| crystal | system | theory | remark | result |
|---|---|---|---|---|
| Pbcn ZrO2 (111) slab in vacuum (5 cation layers) | 2 oxygen per 48 Å² of each face exchanged for 2 fluorine apiece, indices for lattice parameters 5.0, 5.6 and 5.2 Å | r2SCAN+rVV10 | not checked against measurements; the Pbcn crystal isn't quite a minimum | surface energy σ (mean of both faces, relative to the crystal and free HF and H2O at 0 K) -0.16 J m⁻²; energy above the monoclinic bulk (space group P21/c), with HF and H2O referenced to the free molecules at 0 K 94.8 meV per cation; reaction energy relative to the bare film per O replaced by 2 F, consuming HF and releasing H2O (negative if favorable) -2.547 eV; absolute vacuum-level difference between the two surfaces 0.00 eV; ionisation energy minus that of the adsorbate-free film (taken from the bulk valence band edge, mean of both sides) 1.45 eV |
| a free-standing (100) film of 2 cation layers cut from polar orthorhombic (Pca21) Hf0.5Zr0.5O2 | polar axis c, Hf and Zr in alternate planes, with 2 × (O replaced by 2 F) on each face per 26 Å² cell | r2SCAN+rVV10 | not checked against measurements | surface energy σ (mean of both faces, relative to the crystal and free HF and H2O at 0 K) -1.11 J m⁻²; energy above the monoclinic bulk (space group P21/c), with HF and H2O referenced to the free molecules at 0 K -841.3 meV per cation; parent bulk phase energy with the monoclinic (P21/c) bulk set to zero 38.7 meV per cation; vacuum level offset ΔE_vac (positive polar face minus negative polar face) 0.07 eV |
| unsupported (100) nanosheet comprising 6 cationic layers of m-HfO2 (P21/c) | bare 1×2 slab | PBEsol on r2SCAN+rVV10 geometries | not checked against measurements | surface energy σ (mean of both faces) 1.81 J m⁻²; E_rel (reference: bulk monoclinic P21/c) 513.6 meV per cation; absolute vacuum-level difference between the two surfaces 0.00 eV |